First-principles data

Within PET-MAD-S 1.6 (machine-learned potential), alpha-Al2S3 (P61) (-1% biaxial strain in the (0001) plane) is found to have an energy relative to the unstrained cell of 1.052 meV/atom and a mean in-plane stress, positive in tension of -0.808 GPa.
Within DFT-LDA, ordered Sn<sub>0.5</sub>Ge<sub>0.5</sub> (P6<sub>3</sub>mc) (+1.2% biaxial strain parallel to (11-20)) is found to have an energy relative to the unstrained cell of 3.232 meV/atom and a mean in-plane stress, positive in tension of 1.476 GPa.
Within PET-OMat-S (machine-learned potential), AgIn (P-6m2) (+3% biaxial strain parallel to (0001)) is found to have an energy relative to the unstrained cell of 12.46 meV/atom and a mean in-plane stress, positive in tension of 2.139 GPa.
Ga4AlAs5 (Imm2) (-1.5% uniaxial strain along [100]) was studied in GFN1-xTB (tight binding), where its energy relative to the unstrained cell equals 1.298 meV/atom and its uniaxial stress, positive in tension equals -1.217 GPa.
Co5Pd2 (C2/m) (+3% biaxial strain in the (100) plane, other dimensions held) was studied in EAM (force field), where its energy relative to the unstrained cell equals 26.48 meV/atom and its mean in-plane stress, positive in tension equals 10.73 GPa.
Within GFN1-xTB (tight binding), zinc-blende AlP (+0.75% shear, axes [110] and [001]) is found to have an energy relative to the unstrained cell of 0.182 meV/atom and a shear stress of 0.361 GPa.
Within DFT-LDA, Ge3Si (C2/m) (+3% uniaxial strain along [001], other dimensions held) is found to have an energy relative to the unstrained cell of 9.178 meV/atom and a uniaxial stress, positive in tension of 4.378 GPa.
cubic BaZrO3 (Pm-3m) (-2.4% uniaxial strain along [110]) was studied in DFT (PBEsol), where its energy relative to the unstrained cell equals 6.590 meV/atom and its uniaxial stress, positive in tension equals -5.834 GPa.
Within SevenNet-l3i5 (machine-learned potential), Ag<sub>2</sub>Cu<sub>8</sub>TaY (R3m) (+2% (0001) biaxial strain, out-of-plane dimension fixed) is found to have an energy relative to the unstrained cell of 9.948 meV/atom and a mean in-plane stress, positive in tension of 5.287 GPa.
Co<sub>6</sub>TaW (P4/mmm) (-3.6% [110] uniaxial strain, lateral dimensions fixed) was studied in PET-OMat-S (machine-learned potential), where its energy relative to the unstrained cell equals 23.26 meV/atom and its uniaxial stress, positive in tension equals -18.54 GPa.
α-Si3N4 (P31c) (-1.5% biaxial strain in the (10-10) plane, other dimensions held) was studied in SevenNet-0 (machine-learned potential), where its energy relative to the unstrained cell equals 8.254 meV/atom and its mean in-plane stress, positive in tension equals -8.491 GPa.
Within r2SCAN meta-GGA, AgAsSr (P6<sub>3</sub>/mmc) (under uniaxial strain of +2.4% in the [1-100] direction) is found to have an energy relative to the unstrained cell of 4.502 meV/atom and a uniaxial stress, positive in tension of 2.387 GPa.